AuAs3 (I-42d), (114) surface by r2SCAN+rVV10 -> specific surface energy 0.4 J/m^2
MoReOs8 (Amm2), (100) surface by DFT (r2SCAN) -> specific surface energy 3.0 J/m^2
calcium carbonate (CaCO₃) (P1̄, triclinic), (001) face by DFT (r2SCAN) -> specific surface energy 0.4 J/m^2 [expt.: CaCO3 (R-3c): surface energy = 0.23 J/m² (experimental)]
(001) Mn2 Nb1 surface (I4/mmm, tetragonal) by r2SCAN+rVV10 -> specific surface energy 2.4 J/m^2
(101̄7) Bi2 In3 Li3 surface (R3̄m, rhombohedral) by DFT (r2SCAN) -> specific surface energy 0.4 J/m^2
Nb2MnFe3 (P63/mmc), (20-23) surface by DFT (r2SCAN) -> specific surface energy 2.7 J/m^2
(111) Ba2 O6 Ti1 V1 surface (I4₁/amd, tetragonal) by DFT (r2SCAN) -> specific surface energy 1.1 J/m^2
Mn11W3N14 (C2), (100) surface by DFT (r2SCAN) -> specific surface energy 2.0 J/m^2